Simulation summary

1. dissociation of adsorbed Al(CH3CH(CH2)CH3)2F into adsorbed Al(CH3CH(CH2)CH3)F and CH3CH(CH2)CH3 on Al-terminated NiAl(100): harmonic transition-state theory on optB88-vdW//rev-vdW-DF2 (remark: the same calculation in rev-vdW-DF2 missed its lab check on barriers; the barrier may be far too high, as the top wasn't joined to the reactant; no saddle, as the path falls straight to the products) log10 of the rate constant of the forward reaction in s⁻¹ at 200 °C 8.2, log10 of the rate constant of the forward reaction in s⁻¹ at 300 °C 8.9, log10 of the rate constant of the forward reaction in s⁻¹ at 400 °C 9.4, common logarithm of the rate constant of the back reaction in s⁻¹ per site, at 300 °C and unit coverages 5.3, log10 of the reaction probability per incident gas molecule at 300 °C 0.0
2. dissociation step *CC(O)CC(O)O → *OC(O)CCO + *C on the (100) facet of Ir: harmonic transition-state theory on r2SCAN+rVV10//rev-vdW-DF2 (remark: the same calculation in rev-vdW-DF2 missed its lab check on barriers) log10 of the rate constant of the forward reaction in s⁻¹ at 200 °C 3.6, log10 of the rate constant of the forward reaction in s⁻¹ at 300 °C 5.4, log10 of the rate constant of the forward reaction in s⁻¹ at 400 °C 6.6, common logarithm of the rate constant of the back reaction in s⁻¹ per site, at 300 °C and unit coverages 1.1
3. the reaction cyclo[CH2CH2CH2CHCH]* → cyclo[CH2CH2CHCHCH]* + H* on Rh(100): harmonic transition-state theory on r2SCAN+rVV10//rev-vdW-DF2 (remark: the same calculation in rev-vdW-DF2 missed its lab check on barriers) log10 of the rate constant of the forward reaction in s⁻¹ at 200 °C 11.1, log10 of the rate constant of the forward reaction in s⁻¹ at 300 °C 11.5, log10 of the rate constant of the forward reaction in s⁻¹ at 400 °C 11.7, common logarithm of the rate constant of the back reaction in s⁻¹ per site, at 300 °C and unit coverages 6.4, log10 of the reaction probability per incident gas molecule at 300 °C 0.0
4. the reaction TiCl4* → TiCl3* + Cl* on Al-terminated Al3Ti(110) precovered with 7.1 CH3 per nm², 1.4 nm² cell: harmonic transition-state theory on r2SCAN+rVV10//rev-vdW-DF2 (remark: the same calculation in rev-vdW-DF2 missed its lab check on clean surfaces' barriers; the layer has a lower arrangement that the search missed; the surface itself rearranges; the layer rearranges into a higher form than its reference, and a lower one may exist; the search may have missed a lower arrangement of the layer; the layer is metastable; getting through the layer probably has a higher barrier; only an estimate, as no saddle converged; may be too fast, as any rise to the separated fragments isn't counted) log10 of the rate constant of the forward reaction in s⁻¹ at 200 °C 9.5, log10 of the rate constant of the forward reaction in s⁻¹ at 300 °C 9.7, log10 of the rate constant of the forward reaction in s⁻¹ at 400 °C 9.8, log10(s_r) at 300 °C, with s_r the reactive sticking coefficient without blocking by the layer -3.3
5. reaction Ru(acac)3* + H* → Ru(acac)2* + Hacac* on Al/Ru-terminated RuAl(110), Hacac: acetylacetone (enol), acac: acetylacetonate: harmonic transition-state theory on optB88-vdW//rev-vdW-DF2 (remark: the same calculation in rev-vdW-DF2 missed its lab check on barriers; the path may rise further; the barrier may be far too high, as the path may not begin at the reactant's lowest pose; only an estimate, as no saddle converged) log10 of the forward rate constant in site⁻¹ s⁻¹ at 200 °C and unit coverages -12.3, log10 of the forward rate constant in site⁻¹ s⁻¹ at 300 °C and unit coverages -8.1, log10 of the forward rate constant in site⁻¹ s⁻¹ at 400 °C and unit coverages -5.2, common logarithm of the rate constant of the back reaction in s⁻¹ per site, at 300 °C and unit coverages -5.9
6. the reaction SiH3SiH* → SiH3* + SiH* on Si-terminated HfSi(210) (axes b < c < a): harmonic transition-state theory on RPBE//rev-vdW-DF2 (remark: an adsorbate has partly split) log10 of the rate constant of the forward reaction in s⁻¹ at 200 °C 5.3, log10 of the rate constant of the forward reaction in s⁻¹ at 300 °C 6.6, log10 of the rate constant of the forward reaction in s⁻¹ at 400 °C 7.5
7. reaction NiCp(NO)* + H* → Ni(NO)* + CpH* on Ni-terminated δ-Ni2Si(100) (axes b < a < c) precovered with 7.6 H per nm², lateral cell area: 1.05 nm²: harmonic transition-state theory on RPBE//rev-vdW-DF2 (remark: the layer rearranges into a higher form than its reference, and a lower one may exist; the surface itself rearranges; the barrier may be too low, as DFT didn't follow the whole path; DFT didn't follow the whole path; may be too fast, as any rise to the separated fragments isn't counted) log10 of the forward rate constant in site⁻¹ s⁻¹ at 200 °C and unit coverages 2.1, log10 of the forward rate constant in site⁻¹ s⁻¹ at 300 °C and unit coverages 3.9, log10 of the forward rate constant in site⁻¹ s⁻¹ at 400 °C and unit coverages 5.2
8. reaction Cu(Me-amd)* → Cu* + Me-amd* on Al-terminated θ-CuAl2(001) precovered with 2.2 Me-amd per nm², 1.83 nm² cell, Me-amd: N,N'-dimethylacetamidinate: harmonic transition-state theory on optB88-vdW//rev-vdW-DF2 (remark: the same calculation in rev-vdW-DF2 missed its lab check on clean surfaces' barriers; the surface itself rearranges; it may split as it lands; the layer has a lower arrangement that the search missed; the saddle has no imaginary mode on a rigid slab; may be too fast, as any rise to the separated fragments isn't counted) log10 of the rate constant of the forward reaction in s⁻¹ at 200 °C 12.4, log10 of the rate constant of the forward reaction in s⁻¹ at 300 °C 12.5, log10 of the rate constant of the forward reaction in s⁻¹ at 400 °C 12.5
9. the reaction Ru(CH2CHCHCH2)(PhEt)* → Ru(CH2CHCHCH2)* + PhEt* on Ru(0001) precovered with 7.5 H per nm², 1.59 nm² cell, PhEt: ethylbenzene: harmonic transition-state theory on RPBE//rev-vdW-DF2 (remark: a bond is so stretched that an adsorbate may be little more than its pieces; may be too fast, as any rise to the separated fragments isn't counted) log10 of the rate constant of the forward reaction in s⁻¹ at 200 °C 12.8, log10 of the rate constant of the forward reaction in s⁻¹ at 300 °C 12.8, log10 of the rate constant of the forward reaction in s⁻¹ at 400 °C 12.8
10. reaction Sc(N(CH3)2)3* → Sc(CH3NCH2)(N(CH3)2)2* + H* on Al/Sc-terminated Al3Sc(111) precovered with 3.4 N(CH3)2 per nm², lateral cell area: 2.03 nm²: harmonic transition-state theory on optB88-vdW//rev-vdW-DF2 (remark: the same calculation in rev-vdW-DF2 missed its lab check on clean surfaces' barriers; the layer rearranges into a higher form than its reference, and a lower one may exist; an adsorbed state may be short-lived; the surface itself rearranges; may be too fast, as any rise to the separated fragments isn't counted) log10 of the rate constant of the forward reaction in s⁻¹ at 200 °C 5.6, log10 of the rate constant of the forward reaction in s⁻¹ at 300 °C 6.8, log10 of the rate constant of the forward reaction in s⁻¹ at 400 °C 7.6
11. HCl(ads) + O(ads) → OH(ads) + Cl(ads) on Al-terminated Ni2Al3(10-11): harmonic transition-state theory on optB88-vdW//rev-vdW-DF2 (remark: the same calculation in rev-vdW-DF2 missed its lab check on barriers) log10 of the forward rate constant in site⁻¹ s⁻¹ at 200 °C and unit coverages 11.9, log10 of the forward rate constant in site⁻¹ s⁻¹ at 300 °C and unit coverages 11.8, log10 of the forward rate constant in site⁻¹ s⁻¹ at 400 °C and unit coverages 11.8, common logarithm of the rate constant of the back reaction in s⁻¹ per site, at 300 °C and unit coverages 1.1
12. reaction Hf(N(CH3)2)Cp(NH)* → HfCp(NH)* + N(CH3)2* on Hf/N-terminated HfN(100): harmonic transition-state theory on rev-vdW-DF2 (remark: this method missed its lab check on barriers) log10 of the rate constant of the forward reaction in s⁻¹ at 200 °C -1.0, log10 of the rate constant of the forward reaction in s⁻¹ at 300 °C 1.5, log10 of the rate constant of the forward reaction in s⁻¹ at 400 °C 3.3, common logarithm of the rate constant of the back reaction in s⁻¹ per site, at 300 °C and unit coverages 6.0